[DFT (r2SCAN)] AlCo2Ta2 (P4/mbm): log moment slope with log volume = 3.43, hydrostatic bulk modulus = 199 GPa
[DFT (r2SCAN)] Ga4La3Sc4 (Immm): log moment slope with log volume = 1.78, hydrostatic bulk modulus = 56.8 GPa
[DFT (r2SCAN)] Ge3IrMn2Sc3 (Amm2): log moment slope with log volume = 0.75, hydrostatic bulk modulus = 110 GPa
[DFT (r2SCAN)] Al3Co2Ir (P4/mmm): log moment slope with log volume = 2.91, hydrostatic bulk modulus = 203 GPa
[DFT (r2SCAN)] Co2Ta9S6 (P-62m): log moment slope with log volume = 1.32, hydrostatic bulk modulus = 137 GPa
[r2SCAN+U] Cr2O10P3 (P2_1/m): log moment slope with log volume = 0.08, hydrostatic bulk modulus = 108 GPa
[DFT (r2SCAN)] La3Co2Sn3 (C2/m): log moment slope with log volume = 10.4, hydrostatic bulk modulus = 58.5 GPa
[r2SCAN+U] NiVO4 (Cmcm): log moment slope with log volume = 1.21, hydrostatic bulk modulus = 89.1 GPa